Calculated properties

reaction AlH2(Cp)* → AlH2* + (Cp)* on Al-terminated NiAl(100) by RPBE//rev-vdW-DF2 (remark: the barrier may be far too high, as the top wasn't joined to the reactant; no saddle, as the path falls straight to the products) → peak energy of the proposed reaction pathway with respect to the gaseous reactant -1.64 eV